Computed values

formula	space group	theory	result
triclinic AgH2As3O9	P-1	r2SCAN	electron effective mass mn* (density of states) 0.43 mₑ; effective DOS Nc (T = 300 K) 7.2e+18 cm^-3; CB1–CB2 separation 1.86 eV; effective mass (holes) 14 mₑ; valence-band density-of-states effective mass 14 mₑ; effective DOS Nv (T = 300 K) 1.3e+21 cm^-3
rhombohedral K2ZrTe3O12	R-3m	r2SCAN	electron effective mass mn* (density of states) 0.48 mₑ; effective DOS Nc (T = 300 K) 8.5e+18 cm^-3; CB1–CB2 separation 2.86 eV; effective mass (holes) 2.9 mₑ; valence-band density-of-states effective mass 8.2 mₑ; effective DOS Nv (T = 300 K) 5.9e+20 cm^-3
trigonal Pm2GeI2	P-3m1	r2SCAN+rVV10	electron effective mass mn* (density of states) 1.0 mₑ; effective DOS Nc (T = 300 K) 2.6e+19 cm^-3; CB1–CB2 separation 2.49 eV; effective mass (holes) 1.0 mₑ; valence-band density-of-states effective mass 2.0 mₑ; effective DOS Nv (T = 300 K) 6.9e+19 cm^-3
monoclinic (NH3)2·H2O	P2_1/c	r2SCAN+rVV10	electron effective mass mn* (density of states) 0.50 mₑ; effective DOS Nc (T = 300 K) 8.9e+18 cm^-3; CB1–CB2 separation 2.12 eV; effective mass (holes) 4.1 mₑ; valence-band density-of-states effective mass 8.7 mₑ; effective DOS Nv (T = 300 K) 6.5e+20 cm^-3
orthorhombic BaSrLaBiO6	P222	r2SCAN	electron effective mass mn* (density of states) 0.56 mₑ; effective DOS Nc (T = 300 K) 1e+19 cm^-3; CB1–CB2 separation 0.08 eV; effective mass (holes) 5.0 mₑ; valence-band density-of-states effective mass 6.9 mₑ; effective DOS Nv (T = 300 K) 4.5e+20 cm^-3
orthorhombic RuAsP	Pmn2_1	r2SCAN	electron effective mass mn* (density of states) 1.4 mₑ; effective DOS Nc (T = 300 K) 4.1e+19 cm^-3; CB1–CB2 separation 0.28 eV; effective mass (holes) 0.88 mₑ; valence-band density-of-states effective mass 1.5 mₑ; effective DOS Nv (T = 300 K) 4.7e+19 cm^-3
monoclinic YAuOSe	P2_1	r2SCAN	electron effective mass mn* (density of states) 2.6 mₑ; effective DOS Nc (T = 300 K) 1.1e+20 cm^-3; CB1–CB2 separation 0.00 eV; effective mass (holes) 1.0 mₑ; valence-band density-of-states effective mass 2.0 mₑ; effective DOS Nv (T = 300 K) 7.2e+19 cm^-3
α-YSF	P4/nmm	r2SCAN	electron effective mass mn* (density of states) 0.46 mₑ; effective DOS Nc (T = 300 K) 7.8e+18 cm^-3; CB1–CB2 separation 1.48 eV; effective mass (holes) 0.72 mₑ; valence-band density-of-states effective mass 2.0 mₑ; effective DOS Nv (T = 300 K) 7e+19 cm^-3
monoclinic Rb2Na3InBr6	C2/m	r2SCAN+rVV10	electron effective mass mn* (density of states) 2.0 mₑ; effective DOS Nc (T = 300 K) 7.2e+19 cm^-3; CB1–CB2 separation 0.62 eV; effective mass (holes) 1.5 mₑ; valence-band density-of-states effective mass 2.4 mₑ; effective DOS Nv (T = 300 K) 9.2e+19 cm^-3
hexagonal La3BeVS7	P6_3	r2SCAN	electron effective mass mn* (density of states) 3.1 mₑ; effective DOS Nc (T = 300 K) 1.4e+20 cm^-3; energy offset of the next same-spin conduction band 0.35 eV; energy distance to the bottom of the conduction band of opposite spin 0.51 eV; effective mass (holes) 1.7 mₑ; valence-band density-of-states effective mass 3.7 mₑ
SrY2RhO6	P21/c	r2SCAN	electron effective mass mn* (density of states) 14 mₑ; effective DOS Nc (T = 300 K) 1.3e+21 cm^-3; energy offset of the next same-spin conduction band 0.00 eV; effective mass (holes) 8.2 mₑ; valence-band density-of-states effective mass 6.0 mₑ; effective DOS Nv (T = 300 K) 3.7e+20 cm^-3
Cs2NaLuAs2	Ibam	r2SCAN+rVV10	electron effective mass mn* (density of states) 0.54 mₑ; effective DOS Nc (T = 300 K) 9.9e+18 cm^-3; CB1–CB2 separation 0.13 eV; effective mass (holes) 1.3 mₑ; valence-band density-of-states effective mass 2.3 mₑ; effective DOS Nv (T = 300 K) 8.5e+19 cm^-3